First-principles data

* third transition state in the aqueous cleavage of the Si-P bond of SiH2(OH)-PH2 (a cluster model of phosphorus-doped silicon) by OH⁻ with N(CH3)4⁺, 3 further explicit waters, etchant at 1 mol/L, its parts already together, associative path; at this point: H transfer: ωB97M-V/SMD//B3LYP-D4 intrinsic atomic orbital charge on the central Si 1.35 e, intrinsic atomic orbital charge on the leaving P -0.44 e
* transition state 3 for the OH⁻-mediated scission of the Si–Si bond in Si(SiH3)(OH)2–SiH3 (model cluster for Si) in water, no further explicit waters, etchant at 1 mol/L, associative path; at this point: H transfer: ωB97M-V/SMD//B3LYP-D4 intrinsic atomic orbital charge on the central Si 1.55 e, intrinsic atomic orbital charge on the leaving Si -0.04 e